{"compound": "CoPdTe6", "space_group": "P-1", "method": "r²SCAN", "net magnetization [μB/atom]": 0.00}
{"compound": "KNa2HgF8", "space_group": "P2/m", "method": "r²SCAN", "net magnetization [μB/atom]": 0.00}
{"compound": "Sr4CdZn", "space_group": "P4/mmm", "method": "r²SCAN", "net magnetization [μB/atom]": 0.00}
{"compound": "Cs2UMo3O12", "space_group": "P2/c", "method": "r²SCAN+U", "net magnetization [μB/atom]": 0.11}
{"compound": "Ba5Sb3", "space_group": "P6_3/mcm", "method": "r²SCAN+rVV10", "net magnetization [μB/atom]": 0.00}
{"compound": "Ba8RhPd2", "space_group": "C2/m", "method": "r²SCAN+rVV10", "net magnetization [μB/atom]": 0.00}
{"compound": "CrH2Br6", "space_group": "C2/c", "method": "r²SCAN+U+rVV10", "net magnetization [μB/atom]": 0.00}
{"compound": "Ca6N3Se", "space_group": "P2_1/m", "method": "r²SCAN", "net magnetization [μB/atom]": 0.00}